Q: What does DFT (PBEsol) give for AgLuO2 (space group R-3m)?
A: The electron effective mass is 0.23 m_e.